DFT results

gas-phase reaction GeMe3(NH2) → GeMe3 + NH2 by PBE0-D3(BJ) => length of the Ge-N bond to the dissociating ligand before dissociation 1.850 Å, Σ(Wiberg-Mayer bond orders) to the leaving ligand 0.88, relaxed force constant of the bond that breaks 302 N/m, Σq_Bader over the atoms of the leaving ligand, reactant state -0.57 e, electronic dissociation energy to unrelaxed fragments 377 kJ/mol
diamond cubic Si (space group Fd-3m), interstitial N, in the growth that favours it most, with chemical potentials relative to the elements of -2.23 eV for N by r2SCAN with HSE06 band edges (remark: a lower state may be missing; not checked against measurements) => ΔE_f(q = +1) with the Fermi energy at the VBM 3.05 eV, ΔE_f(q = 0) with the Fermi energy at the VBM 3.55 eV, ΔE_f(q = -1) with the Fermi energy at the VBM 4.44 eV, formation energy ΔE_f with the Fermi level at the center of the bandgap 3.55 eV
a-InGaZnO4 with OH coverage of 6.9 nm⁻², C atom (in C5HF6O2; bonded to O and 2 C; one of 2 alike) of reacted hexafluoroacetylacetone (enol) (split into C5HF6O2 (on Ga) and H (on O)), surface concentration Γ = 0.86 nm⁻² by PBEsol ΔSCF on r2SCAN+rVV10 geometries (remark: its lab check passed, but had no case like this; one small patch, and a learned potential made the glass; the surface is metastable, as it has a lower form; other products may be lower; less sure, as electrons probably drifted into a level that the hole pulls down) => E_B(C 1s) (adsorbate-free surface E_vac = 0, calibrated to one experimental line) 292.37 eV
the gas-phase dissociative ionization e⁻ + AsHPh → AsH + Ph⁺ + 2 e⁻ by r2SCAN-D4//ωB97X-D3(BJ) (remark: not checked against measurements) => 0 K thermochemical limit for the reaction 11.21 eV
the gas-phase dissociative ionization e⁻ + NiHCl → NiH + Cl⁺ + 2 e⁻ by ωB97M-V//ωB97X-D3(BJ) (remark: not checked against measurements) => 0 K thermochemical limit for the reaction 16.37 eV
Ge, vacancy–B complex (V_Ge–B_Ge), at the measured lattice, charge 0, spin 1/2, about Cs symmetry, nucleus: Ge with 3 Ge at 2.45 to 2.47 Å, with the most spin by r2SCAN on HSE06 geometries (remark: sensitive to the k-mesh) => site spin magnetisation (Voronoi-cell integration) 0.415 electrons
gaseous MoO2(NH2NH)Br by ωB97X-D3(BJ) => permanent electric dipole moment (μ) 6.14 D
the reaction Mo((CH3)3CN)2(N(CH3)2)(NH)* + H* → Mo((CH3)3CN)2(NH)* + HN(CH3)2* on Mo/N-terminated β-Mo2N(001) by RPBE//rev-vdW-DF2 (remark: the program warned about an electronic state; the saddle is only one stage's, and another may be higher; DFT didn't follow the whole path) => E_a relative to separately adsorbed reactants 1.59 eV
amorphous Al2O3 with 7.2×10¹⁴ OH/cm², reaction OH* + CF3C2H4SH → C3H4F3S* + H2O, cell footprint 1.11 nm² by rev-vdW-DF2//r2SCAN+rVV10 (remark: not checked against measurements; one patch of a glass that a learned potential made; the slab has a lower form) => reaction energy with the products still adsorbed, referenced to the separated reactants -0.79 eV, overall energy change of reaction from isolated reactants to isolated products 0.04 eV, ΔE_des (gaseous product) 0.83 eV
Mo2(O2CCF3)4 sublimation to MoC4F6O4 vapor (per 1/2 mol of Mo2(O2CCF3)4), crystalline molecular solid, P-1 symmetry, primitive-cell Z = 1 by r2SCAN-D4//rev-vdW-DF2 (remark: the same calculation in rev-vdW-DF2 missed its lab check on differences between like compounds) => sublimation energy excluding zero-point and thermal contributions 353.5 kJ/mol, heat of sublimation at 298 K 345.6 kJ/mol
the reaction SiF2I2* → SiF2I* + I* on Si-terminated C49-TiSi2(021) (axes a < c < b) by harmonic transition-state theory on r2SCAN+rVV10//rev-vdW-DF2 (remark: the same calculation in rev-vdW-DF2 missed its lab check on barriers; a pose with a barely broken bond is lower) => 300 °C reverse rate constant per site at unit coverages, log10(k/s⁻¹) -3.1
an isolated pair of neutral Li and Na atoms, lowest electronic state found, spin-unrestricted by scalar-relativistic r2SCAN => spin-squared expectation value ⟨S²⟩ at 0.25 Å 2.00, spin-squared expectation value ⟨S²⟩ at 0.3 Å 2.00, spin-squared expectation value ⟨S²⟩ at 0.35 Å 2.00, spin-squared expectation value ⟨S²⟩ at 0.4 Å 2.00, spin-squared expectation value ⟨S²⟩ at 0.45 Å 0.00, spin-squared expectation value ⟨S²⟩ at 0.5 Å 0.00
gaseous C6H16F4N2Si (SMILES C[N+]1(C)CC[N+](C)(C)[Si-2]1(F)(F)(F)F), from the crystal with space group P21, 2 formula units per primitive cell by rev-vdW-DF2 => net dipole moment 8.03 D, lowest harmonic vibrational wavenumber 60 cm^-1, average length of the Si–F bonds 1.661 Å, average length of the Si–N bonds 2.144 Å
Ru(EtCp)2 adsorbed on Al-terminated RuAl(100) precovered with 14.9 Al per nm², 1.61 nm² of surface per periodic cell by optB88-vdW//rev-vdW-DF2 (remark: the same calculation in rev-vdW-DF2 missed its lab check on clean surfaces; the layer is metastable) => binding energy to the surface (negative if bound) -1.12 eV, ΔΔE_ads vs. clean surface (positive = weaker binding) -0.24 eV
Zn-Ta co-doped wurtzite GaN with 4.17% Zn and 2.08% Ta on the cation sites, unstressed, disorder represented by a single Ga45Zn2TaN48 quasirandom cell by PBEsol (remark: not checked against measurements) => √(C_33^D/ρ) 7.71 km/s
a-InGaZnO (In:Ga:Zn = 3:1:1), O atom (bonded to 2 In and 1 Zn; 2.73 Å from the defect) at an O vacancy holding two H (charge 0; as two H on metals; the missing O was bonded to 2 In and 2 Zn; nearest metals Zn at 1.9 Å, In at 2.2 Å, Zn at 2.5 Å, In at 2.5 Å and Zn at 3.0 Å) by r²SCAN (remark: not checked against measurements; a learned potential made the glass; with the core hole its sign may differ) => initial-state chemical shift of the O 1s binding energy from its mean in the defect-free film -0.44 eV, initial-state O 1s core-level binding energy shift relative to the same atom in the defect-free structure 0.10 eV
the reaction CH3CH2CH2CH* → CH3CH2CH2C* + H* on Al-terminated θ-CuAl2(001) by rev-vdW-DF2 (remark: the surface itself rearranges) => transition-state C–H bond length for the bond being broken 1.62 Å, imaginary frequency of the transition state (magnitude, rigid slab) 1145 cm^-1, q_ads(TS), net Bader charge -2.09 e, ZPE(TS) − ZPE(reactant state) -0.19 eV
an isolated pair of neutral P and Ba atoms, lowest electronic state found, relative to the separate atoms by scalar-relativistic MP2 (remark: not checked against measurements) => interaction potential at an internuclear distance of 1.8 Å 5.870 eV, interaction potential at an internuclear distance of 2 Å 1.526 eV, interaction potential at an internuclear distance of 2.2 Å -0.493 eV, interaction potential at an internuclear distance of 2.4 Å -1.276 eV
a-Si3N4 slab terminated by NH2 (4.3 nm⁻²) and NH (4.3 nm⁻²), reaction N-H* + Ru(PhEt)(Et-chd) → N-Ru(PhEt)(Et-chd·H)* (Ru(PhEt)(Et-chd) = (1-ethyl-1,4-cyclohexadiene)(ethylbenzene)ruthenium), 1.16 nm² supercell, gas pressure 10 Pa by transition-state theory on optB88-vdW//r2SCAN+rVV10 (remark: r2SCAN+rVV10 missed its lab check on sticking probabilities; a lower path may exist; crowded by its periodic images; its edge-sharing tetrahedra may be unusually reactive; one patch of a glass that a learned potential made; the slab has a lower form; with estimated vibrations) => log10(k/s⁻¹) from the adsorbed state at 250 °C -2.7
adsorbed Al(C2H5)3 on Al/Rh-terminated RhAl(110) by optB88-vdW//rev-vdW-DF2 (remark: the same calculation in rev-vdW-DF2 missed its lab check) => binding energy to the surface (negative if bound) -1.72 eV, formation energy relative to Al(s), CH4(g) and H2(g) 2.48 eV
non-crystalline Ga2O3, O atom (bonded to 3 Ga; 3.15 Å from the defect) at interstitial H (charge -1; as a hydroxyl; nearest metals Ga at 2.5 Å, Ga at 2.5 Å, Ga at 2.8 Å, Ga at 3.0 Å and Ga at 3.0 Å) by r²SCAN (remark: not checked against measurements; a learned potential made the glass; metals trap two of the electrons, and in HSE06 such forms are almost never as stable as charge +1; includes a lasting rearrangement of the glass; without the cell's charged background, about 0.2 eV higher per unit of positive charge; with the core hole its sign may differ) => initial-state chemical shift of the O 1s binding energy from its mean in the defect-free film 0.60 eV, initial-state O 1s core-level binding energy shift relative to the same atom in the defect-free structure 0.34 eV
peroxide defect (q = +2) formed by hole self-trapping in amorphous In-Ga oxide with In:Ga = 2:1, within a few Å of an O site at E_V, initial d(O–In) = 2.02, 2.07, 2.14 Å by r²SCAN (remark: a learned potential made the glass; not checked against measurements, and a related check on crystals missed; one site in one model) => (2+/0) charge transition level below the CBM 1.33 eV, (2+/0) charge transition level above the VBM 0.21 eV
amorphous Ta2O5 with 4.7×10¹⁴ OH/cm², bis(tert-butylimido)bis(dimethylamido)molybdenum adsorbed, 1.27 nm² supercell, gas pressure 10 Pa by transition-state theory on optB88-vdW//r2SCAN+rVV10 (remark: not checked against measurements; a lower, reacted state exists; crowded by its periodic images; one patch of a glass that a learned potential made; the slab has a lower form) => log10 θ_eq of the intact molecule at 250 °C, neglecting reactions 0.0
gaseous SnMe3(dmae), dmae: 2-dimethylaminoethoxo by PBE0-D3(BJ) => magnitude of the dipole moment 2.39 D, HOMO level -6.43 eV, calculated HOMO-LUMO separation 6.06 eV, zero-point vibrational correction 662.6 kJ/mol, standard absolute molar entropy, 298 K 529 J/(mol K), wavenumber of the strongest IR-active mode in the harmonic approximation 2956 cm^-1